DFT results

With r2SCAN, we obtain for tetragonal CaPtCuSi2 (#119) a Si-site V_zz of 0.88 ×10²¹ V/m². With r2SCAN, we obtain for trigonal BaCaAu2Zn2 (#164) an Au-site V_zz of 21.1 ×10²¹ V/m² and an EFG asymmetry (Au) of 0.00.